Ir-Ni-Cu-Al compound Ir2Ni3Cu3Al8 [P4mm], copper-site lithium (next to 8 Al, 1 Cu and 5 Ir), 1-in-6 replacement; HISS; mean density of states in a window of roughly ±0.4 eV centred on EF 0.240 states/eV per atom